* ordered CdSn0.5Si0.5N2 (space group Pmn21): r²SCAN bulk modulus 157 GPa
* Pt2SnSb2Te (space group P21): r²SCAN bulk modulus 107 GPa
* BaIrZn3 (space group Imma): r2SCAN+rVV10 density 7.89 g/cm³, energy above competing phases -76 meV/atom, cohesive energy 3.35 eV/atom, states at Fermi level 0.36 per eV per atom
* gadolinium titanate pyrochlore, neutral oxygen vacancy: r²SCAN change of the net moment by a vacancy 1.99 μB